First-principles data

2,3-dimethyl-1,3-butadiene adsorbed on α-cristobalite SiO2(101) with 4.9 single silanols per nm², coverage 0.61 per nm², intact; RPBE-D3//r2SCAN+rVV10 (remark: the same calculation in r2SCAN+rVV10 missed its lab check); adsorption energy (negative if bound): -0.59 eV
In(NMe2)3 adsorbed on hydroxylated bixbyite In2O3(111), with 3.4 bridging OH per nm², coverage 0.56 per nm², intact; RPBE-D3//r2SCAN+rVV10 (remark: not checked against measurements; counts from the monomer, though the vapour can be largely dimers; at best metastable, as a reacted form is lower in r2SCAN+rVV10; a bond of the surface opens); adsorption energy (negative if bound): -2.41 eV
MeOH adsorbed on bare Si(100), with buckled dimers (p(2×2)), coverage 0.85 per nm², intact; RPBE-D3//r2SCAN+rVV10 (remark: the same calculation in r2SCAN+rVV10 missed its lab check); adsorption energy (negative if bound): -0.84 eV
iPrOH adsorbed on bare monoclinic HfO2(-111), coverage 0.76 per nm², intact; r2SCAN+rVV10; adsorption energy (negative if bound): -1.67 eV
NH3/a-Al2O3 with 7.2 surface OH groups per nm², coverage 0.90 per nm², intact; rev-vdW-DF2//r2SCAN+rVV10 (remark: not checked against measurements; one small patch, and a learned potential made the glass; the surface is metastable, as it has a lower form); adsorption energy (negative if bound): -1.14 eV
trifluoroacetylacetone (enol) adsorbed on Si0.5Ge0.5(100)-(2×1), with one H on each dimer atom, coverage 0.82 per nm², intact; ωB97M-V//r2SCAN+rVV10 (remark: not checked against measurements; one random arrangement of the alloy; at best metastable, as a reacted form is lower in r2SCAN+rVV10); adsorption energy (negative if bound): -0.53 eV
CH3 adsorbed on Ru(0001) precovered with 1.3 (EtCp) per nm², 1.59 nm² cell; RPBE//rev-vdW-DF2 (remark: the same calculation in rev-vdW-DF2 missed its lab check on clean surfaces); adsorption energy E_ads (negative = bound): -1.64 eV
EtSH adsorbed on bare amorphous InGaZnO4, coverage 0.86 per nm², intact; r2SCAN+rVV10 (remark: not checked against measurements; one small patch, and a learned potential made the glass; at best metastable, as a reacted form is lower in r2SCAN+rVV10); adsorption energy (negative if bound): -1.18 eV